r²SCAN gives Co2Y2La3 (C2/m) a bulk modulus B_0 of 36 GPa.